DFT results

Q: What does RPBE//rev-vdW-DF2 give for the dissociation of adsorbed MoOCl4 into adsorbed MoOCl3 and Cl on H-precovered Mo(321) (10.8 H atoms per nm²) (1.11 nm² surface supercell) (remark: any barrier to entering the layer is left out; the top lies below the separated reactants or products)?
A: The saddle-point energy with respect to the gaseous reactant is -2.68 eV.

Q: What does optB88-vdW//rev-vdW-DF2 give for the reaction Ru(cymene)(chd)* → Ru(chd)* + cymene* on Ru(0001) precovered with 5.0 H per nm² (1.59 nm² cell, chd: 1,3-cyclohexadiene, cymene: p-cymene) (remark: the same calculation in rev-vdW-DF2 missed its lab check on clean surfaces' barriers; the search may have missed a lower arrangement of the layer; any barrier to entering the layer is left out; DFT didn't follow the whole path)?
A: The saddle-point energy with respect to the gaseous reactant is -0.68 eV.